{"compound": "amorphous SiO2 bearing 4.1 OH groups per square nanometer", "system": "C atom (in C4H13N2Si; bonded to 3 H and N; one of 4 alike) of the adsorbed product of the step O-H* + SiH(NMe2)3 → O-SiH(NMe2)2* + HNMe2, coverage 0.69 per nm²", "method": "r²SCAN+rVV10", "remark": "one small patch, and a learned potential made the glass; the surface is metastable, as it has a lower form; the product may have lower forms", "shortest C-H bond distance [Å]": 1.09, "longest C–H bond length [Å]": 1.10, "d_C-N [Å]": 1.45, "vertical position with respect to the top non-H surface atom prior to adsorption [Å]": 1.6}
{"compound": "Ru(Me-amd) adsorbed on Al-terminated RuAl(100)", "system": "Me-amd: N,N'-dimethylacetamidinate", "method": "rev-vdW-DF2", "total net Bader charge summed over the adsorbate atoms [e]": -2.23, "Δφ on adsorption at 1.07 nm² per adsorbate [eV]": -0.47, "highest harmonic wavenumber of the adsorbate [cm-1]": 3061}